Calculated properties

Pca2₁ Hf0.5Zr0.5O2 with 6.25% Y on cation sites, compensated by vacancies on 1.56% of O sites, (001) film, -2% biaxial strain, Hf15Zr15Y2O63 SQS cell, single domain, axis 1 = long axis, axis 3 ∥ P (fluorite reference)
functional: r²SCAN+rVV10
remark: not checked against measurements
C44: 90 GPa
C55: 92 GPa
C66: 135 GPa

polar orthorhombic (Pca21) ZrO2, (001) film at -1% biaxial strain, single domain, axis 1 the long one and 3 along the polarization as counted from fluorite
functional: r²SCAN+rVV10
remark: not checked against measurements
C44: 90 GPa
C55: 97 GPa
C66: 138 GPa

polar orthorhombic (Pca21) HfO2, (011) film at 0% biaxial strain, single domain, axis 1 the long one and 3 along the polarization as counted from fluorite
functional: LDA
remark: not checked against measurements
C44: 97 GPa
C55: 103 GPa
C66: 145 GPa

Pca2₁ Hf0.5Zr0.5O2 with 6.25% Ba on cation sites, compensated by vacancies on 3.12% of O sites, (111) film, +2% biaxial strain, Hf15Zr15Ba2O62 SQS cell, single domain, axis 1 = long axis, axis 3 ∥ P (fluorite reference)
functional: LDA
remark: not checked against measurements; the polar phase is strongly distorted
C44: 76 GPa
C55: 61 GPa
C66: 73 GPa

yttrium- and cerium-doped Pca2_1 Hf0.5Zr0.5O2 with the two dopants on 6.25% and 3.12% of the cation sites respectively and 1.56% of the O sites vacant for charge compensation, at zero stress, single quasirandom Zr15Hf14Y2CeO63 supercell without domain walls, tensor axes: 1 long axis, 3 along P (P = 0 in fluorite)
functional: HSE06
remark: not checked against measurements
C44: 84 GPa
C55: 74 GPa
C66: 109 GPa

Pca2₁ Hf0.5Zr0.5O2 with 3.12% Mg on cation sites, compensated by vacancies on 1.56% of O sites, (001) film, +2% biaxial strain, Zr16Hf15MgO63 SQS cell, single domain, axis 1 = long axis, axis 3 ∥ P (fluorite reference)
functional: GGA-PBEsol
remark: not checked against measurements
C44: 76 GPa
C55: 62 GPa
C66: 95 GPa

polar orthorhombic (Pca21) Hf0.5Zr0.5O2 with In on 6.25% of the cation sites and Ta on 6.25% of the cation sites, at zero stress, single quasirandom Hf14Zr14In2Ta2O64 supercell without domain walls, tensor axes: 1 long axis, 3 along P (P = 0 in fluorite)
functional: r²SCAN+rVV10
remark: not checked against measurements
C44: 91 GPa
C55: 90 GPa
C66: 130 GPa

polar orthorhombic (Pca21) HfO2 with Y on 6.25% of the cation sites and Nb on 6.25% of the cation sites, (001) film, 0% biaxial strain, Hf28Y2Nb2O64 SQS cell, single domain, axis 1 = long axis, axis 3 ∥ P (fluorite reference)
functional: GGA-PBEsol
remark: not checked against measurements
C44: 87 GPa
C55: 88 GPa
C66: 127 GPa